DFT results

With DFT-PBEsol, we obtain for a nanosheet of W$_{2}$SSe$_{3}$ (remark: doubtful) a mean electron mass of 0.45 electron masses.

Calculations on the tantalum titanium silicide Ta$_{2}$TiSi$_{6}$ [C222, no. 21] with MACE-MPA-0 (machine-learned potential) yield an energy of formation of -0.51 eV per atom.

With MACE-MPA-0+D3(BJ) (machine-learned potential), we obtain for the scandium gallium aluminum oxide ScGaAl$_{2}$O$_{6}$ [R3, no. 146] a shear modulus (Hill average) of 103.5 GPa, a Young's modulus (Hill average) of 266.9 GPa, an elastic constant C11 of 380.5 GPa, an elastic constant C12 of 164.9 GPa, an elastic constant C13 of 122.0 GPa and an elastic constant C33 of 329.7 GPa.

With DFT-PBEsol, we obtain for the Co-Pd-Ni compound Co$_{3}$Pd$_{4}$Ni$_{3}$ [Cm, no. 8] a volume of 12.3 Å³ per atom.